Computed values

crystal; symmetry; functional; remark; ScTaO4–YTaO4 mixing energy (P2/c endmembers as reference) [meV per atom]
YScTa2O8 (yttrium scandium tantalum oxide); P2; DFT (PBE); doubtful: it includes the strain energy of another functional's geometry; 18.09